First-principles data

V₃Cu [Cmmm] was studied in SevenNet-l3i5 (machine-learned potential), where its bulk modulus B0 equals 152 GPa.
AgAl₄ [R3̄m] (+1% strain applied along the [112̄0] axis) was studied in PBEsol, where its minimum optical phonon frequency ω_min at the Γ point (imaginary modes negative) equals 75.25 cm-1.
Within r²SCAN+D3(BJ), BeGaAlSe₄ [I4̄] is found to have a formation energy per atom of -0.88 eV atom⁻¹.
Within HSE06+BSE, MgSiO₃ [C2/m] (+1.6% biaxial strain parallel to (001)) is found to have a binding energy Eb of the lowest-energy direct exciton of 0.806 eV, a photon energy of the first optically allowed exciton resonance of 5.812 eV and a BSE refractive index at 589 nm of 1.749. Experiment gives unstrained MgSiO3 (enstatite) a refractive index of 1.66 (at 589 nm, single listed value).
Ir₂B₃ [P6₃/mmc] was studied in HSE06, where its formation energy per atom equals -0.19 eV atom⁻¹.
Within OFR2, Hf₂InN [P6₃/mmc] is found to have a V/N of 16.4 Å3/atom.
Within AM05, BaYSe₂F [P4/mmm] (remark: doubtful: it includes the strain energy of another functional's geometry) is found to have a formation energy per atom of -2.64 eV atom⁻¹.
BaZnO2 [Cmcm] (+2% biaxial strain in the (010) plane) was studied in r2SCAN, where its strain energy per atom equals 6.174 meV per atom and its average in-plane normal stress (+ tensile, − compressive) equals 3.307 GPa.